Calculated properties

Li3CuAl2O4F2 (space group R-3m)
functional: HSE06
computed VBM–CBM gap: 4.07 eV